Computed values

Task: estimate the HSE03 result for a free-standing 2D crystal of GeBi₂SeTe₃ (two layers, turned 180°, Se over Bi) (remark: doubtful: the step to a band edge, which was taken from another method's bands, may not hold here).
Answer: work function 4.11 eV

Task: estimate the GGA-PBEsol result for a sheet of IrO2 (two layers, parallel, O over a deeper O).
Answer: work function 6.39 eV

Task: estimate the rev-vdW-DF2 result for a free-standing 2D crystal of C (two layers, parallel, C over C) (remark: doubtful).
Answer: work function 4.43 eV

Task: estimate the rev-vdW-DF2 result for a free-standing 2D crystal of SnSTe (two layers, turned 180°, Te over S) (remark: doubtful).
Answer: work function 5.74 eV